Simulation summary

We ran transition-state theory on rev-vdW-DF2//r²SCAN+rVV10 on the reaction O-H* + HfCp(NMe2)3 → O-Hf(C5H5)(NMe2)2* + HNMe2 (HfCp(NMe2)3 = (cyclopentadienyl)tris(dimethylamido)hafnium) at a full inhibitor layer of acetic acid (bound by AcOH + OH* → C2H3O2* + H2O; 6.7 per nm²), less one molecule per cell, on amorphous HfO2 with 6.7 OH per nm² (1.19 nm² cell, gas at 10 Pa) (remark: not checked against measurements; a surface atom is drawn up, over an unknown barrier; from a constrained structure, not a true saddle; one patch of a glass that a learned potential made; other bonds change too; the separated products may be too high; the top may be a constrained point on the way into the layer; with estimated vibrations) and found that its lg(r_net / s⁻¹) per site, competing pathways excluded, T = 150 °C is -29.7, its lg(r_net / s⁻¹) per site, competing pathways excluded, T = 250 °C is -25.4 and its lg(r_net / s⁻¹) per site, competing pathways excluded, T = 350 °C is -22.5.
When the reaction Ru(tmm)(CO)3 → Ru(tmm)(CO)2* + CO* (Ru(tmm)(CO)3 = tricarbonyl(trimethylenemethane)ruthenium) at a full inhibitor layer of trichloro(propyl)silane (bound by Si(nPr)Cl3 → SiC3H7Cl* + 2 Cl*; 1.3 per nm²) on bare Ru(0001) surface (slab cell with a surface area of 1.57 nm²) is calculated with rev-vdW-DF2//r²SCAN+rVV10 (remark: not checked against measurements; a higher saddle may lie on the way; the inhibitors move aside, over an unknown barrier), the TS energy relative to separated reactants is -2.75 eV and the E_TS(inhibited) − E_TS(uninhibited), each at its best site is 0.59 eV.
When gaseous TiF4 (name: titanium tetrafluoride) is calculated with ωB97M-V//ωB97X-D3(BJ), the cation energy change on optimisation from the neutral molecule's geometry is -0.93 eV and the energy change of the anion on relaxation from the neutral geometry is -1.01 eV.
When an O atom (bonded to 1 In and 2 Ga at 1.84 to 2.09 Å) in a-InGaZnO₄ at a low density of 5.53 g/cm³ (melt-quench model no. 6, without defects) is calculated with LAK on r²SCAN geometries (remark: such values missed their lab check; a learned potential made the glass), the ¹⁷O QCC (C_Q) is 5.21 MHz.
We ran r²SCAN with spin–orbit coupling on NaCl-type scandium bismuthide (r²SCAN geometry) (remark: without dispersion, so weakly bound layers or chains may lie too far apart) and found that its areal ballistic conductance for transport normal to the (001) plane is 0.155 ×10¹⁵ S/m², its areal ballistic conductance for transport normal to the (110) plane is 0.159 ×10¹⁵ S/m² and its areal ballistic conductance for transport normal to the (111) plane is 0.163 ×10¹⁵ S/m².
We ran hybrid DFT (HSE06) on carbon replacing nitrogen neighboring a vacant boron site (CN–VB) in boron nitride (BN) (#216) (ground-state configuration in each charge state) (remark: not checked against measurements) and found that its lowest principal value of the defect elastic dipole, q = -2, Fermi energy at the valence-band maximum (expansion positive) is -5.7 eV, its intermediate principal value of the elastic dipole tensor (positive = expansive) for charge state -2, Fermi level at the VBM is 15.0 eV and its maximum eigenvalue of the elastic dipole tensor P_ij for q = -2 and E_F = E_VBM (positive = expansive) is 15.0 eV.
When SiH2 adsorbed on bare Ir(111) (coverage 0.98 per nm², reacted: split into SiH (on Ir) and H (on Ir), 1 Si-H bond opened) is calculated with vdW-DF2, the shortest bond from adsorbate Si to surface Ir is 2.35 angstrom.
When the gas-phase reaction InMe2(hfac) → InMe2 + hfac (hfac: hexafluoroacetylacetonato) is calculated with ωB97M(2)//PBE0-D3(BJ) (remark: not checked against measurements), the reaction enthalpy for bond cleavage at 298 K is 436.1 kJ/mol.
When a vacant oxygen site (VO) in hafnium orthosilicate (HfSiO₄) (#141) (net spin moment: 1 μB for charge -1, 0 μB for charge -2) is calculated with hybrid DFT (HSE06) (remark: one charge is never the lowest (negative U); the spin is unsure; a lower electronic state was found; such values missed their lab check), the spectral width of the emission at T = 0 K (h⁺ capture, initial q = -2) is 0.51 eV.
We ran HSE06+D3(BJ) on an S vacancy with added 2 F near the interface of amorphous SiO2 on monolayer MoS2 (1.5 Å into the monolayer MoS2 from interface 1) (remark: one site in one model; includes a wider rearrangement of the stack; a broken-symmetry spin state; the defect moves or rebonds away from this site; not checked against measurements) and found that its binding energy (positive if bound) relative to 2 separate atoms of interstitial F 0.3 Å into the amorphous SiO2 (Fermi level at the CBM of monolayer MoS2) is -0.15 eV.
We ran DFT-PBEsol on tetragonal (P42/nmc) HfO2 with Gd on 6.25% of the cation sites and compensating vacancies on 1.56% of the O sites (clamped to the polar phase's (001) plane at -1% biaxial strain, in its own lowest orientation, one quasi-random Hf30Gd2O63 cell) (remark: the same calculation in r2SCAN+rVV10 missed its lab check; functionals disagree widely) and found that its orientationally averaged static dielectric constant, clamped cell is 117.7, its static permittivity normal to the film at fixed strain, with its fourfold axis in the film's plane is 153.5, its smallest principal component of the clamped static dielectric tensor is 21.2, its median principal value of the static relative permittivity tensor, constant strain is 53.4 and its largest principal static ε_r at constant strain is 278.7.
We ran RPBE//r²SCAN+rVV10 on the ligand transfer F* + BCl3 → Cl* + BFCl2, which hands Cl to a top Al atom (originally bonded to 3 O and 3 F; already with 2 Cl in place of as many F) on fluorinated α-Al₂O₃(0001), θ(F) = 15.3 nm⁻² (A = 1.37 nm² per surface cell) (remark: not checked against measurements; a surface atom is also pulled from its site; the product has a lower form) and found that its energy change of reaction, separated reactants to products after desorption is -0.16 eV and its reaction energy of the product desorption step is -0.19 eV.